Calculated properties

At the EAM (force field) level, the (001) surface of Ta5W6Mo in Immm (13.5 Å film) shows a γ$_{surf}$ of 2.3 J/m².
According to BEEF-vdW, V$_2$Pt$_3$Zn in P4/mmm has a D(E) averaged from about 0.2 eV below to about 0.2 eV above E$_F$ of 0.631 states/eV per atom.
According to HSE06, Pb$_4$SnSe$_5$ in C2/m has a cell volume per atom of 29 Å³/atom.
According to BEEF-vdW, the point defect Rh$_{Co}$ (site 2 of 4) in TaNb$_2$MoCo$_8$ in P3m1 (1 in every 24 substituted) has a D(E) averaged from about 0.4 eV below to about 0.4 eV above E$_F$ of 1.463 states/eV per atom, a spin polarisation near the Fermi level of -6.68 %, a M$_{tot}$ per cell of 10.14 μB and a maximum local spin moment of 0.835 μB.
At the PBEsol level, GaAl$_4$As$_5$(100) in I$\bar{4}$m2 (4.0 Å thick film) shows a CBM depth below vacuum of 3.8 eV.
According to LDA, Cs2CdPb in Cmcm has a formation energy of -0.2 eV/atom.
According to PBEsol, the (11-20) surface of Rh2Co4Pt in R3m (6.5 Å film) has a ⟨d$_{NN}$⟩ of 2.405 Å, a film thickness t from the outermost nuclear positions of 5.393 Å and a closest atom–atom distance of 2.310 Å.
According to PBEsol, the point defect Va$_{Ca}$ (q = 0) in CaNiSb$_2$ in P4/nmm (32 atoms per supercell, pure elements as reference) has an E$_{form}$ of 3.2 eV.
At the TM level, the point defect Sn$_{Sc}$ in scandium monotelluride in P6$_3$/mmc (doped with 25% tin) shows a D(E) averaged from about 0.4 eV below to about 0.4 eV above E$_F$ of 0.635 states/eV per atom.
At the HSE06 level, Ir substituting for Si in Ba3SiO5 in I4/mcm (1 in 4) shows a unit cell dimension a of 7.258 Å, a c lattice constant of 11.66 Å, an average bond length at the dopant site (4 nearest neighbors) of 1.884 Å and a lattice volume change on a per-atom basis of 2.410 %.
At the r2SCAN level, a neutral Au-on-Al antisite in Hf3Au2CuAl3 in P31m (27-atom cell) shows a D(E) averaged from about 0.4 eV below to about 0.4 eV above E$_F$ of 0.343 states/eV per atom.
According to HSE06, the point defect Ni$_{Ru}$ (site 3 of 3) in Ru$_6$RhAl$_7$ in P4/mmm (doped with 8.33% nickel) has a D(E) averaged from about 0.4 eV below to about 0.4 eV above E$_F$ of 0.436 states/eV per atom.
At the HSE06 level, SnGe(0001) in P6$_3$/mmc (14.1 Å thick hydrogen-passivated film) shows an ionization potential of 4.7 eV.
At the optPBE-vdW level, the point defect Cd$_{Ag}$ in chalcopyrite silver thioaluminate (1 in every 8 substituted) (remark: doubtful: it includes the strain energy of another functional's geometry) shows a ΔE$_{sub}$ of 0.8 eV.
According to PBEsol, the point defect Va$_{P}$ (q = 0) (site 2 of 2) in In$_5$P$_3$Sb$_2$ in C2 (40 atoms per supercell, pure elements as reference) has an E$_{form}$ of 1.8 eV.
At the PBEsol level, a neutral P vacancy (next to 2 Nb and 4 Ta) in Ta3NbP4 in Imm2 (32-atom cell) shows a D(E) averaged from about 0.4 eV below to about 0.4 eV above E$_F$ of 0.294 states/eV per atom.